First-principles data

Formula	Space group	System	Method	Remark	Formation energy per atom [eV per atom]
KTe₃	C2/m	-	DFT (r2SCAN)	-	-0.5
TaW2Pt	Fm-3m	-	DFT (LDA)	doubtful: it includes the strain energy of another functional's geometry	0.2
InFe₆Ge	P4/mmm	-	MACE-MPA-0 (machine-learned potential)	-	0.1
YSiGe	P-6m2	P-6m2-type order, 33% pairs of dissimilar atoms	hybrid DFT (HSE06)	doubtful: it includes the strain energy of another functional's geometry	-0.5
TaO	P4/nmm	-	r2SCAN+rVV10	doubtful: it includes the strain energy of another functional's geometry	-1.9
Nb₂SiSTe	P3m1	-	r2SCAN+D3(BJ)	-	-0.6
PtCoAs	P4/nmm	-	LAK	doubtful: it includes the strain energy of another functional's geometry	0.0
Ti₂NiTe₄	C2/m	-	DFT (r2SCAN)	-	-0.6
Mo₂NbS₄	C2/m	-	SCAN	doubtful: it includes the strain energy of another functional's geometry	-0.9
ordered Hg₀.₄Mg₀.₆S₀.₈Se₀.₂	I-4m2	-	LAK	doubtful: it includes the strain energy of another functional's geometry	-1.0
CdLi₂GeS₃Te	Cm	-	DFT (r2SCAN)	-	-0.9
Zr₂HfS₂Te₃Se	P1	-	rVV10	-	-1.2
CsAg2TlSe2	P-3m1	-	DFT-PBEsol	-	-0.5
Rb₂Se₅	C2/m	-	PET-MAD-S 1.6 (machine-learned potential)	-	-0.7
Al₅In₂As₆Sb	R3m	-	DFT-PBEsol	-	-0.3
FeRuSr₂S₆	C2/m	-	DFT-PBEsol	-	-0.9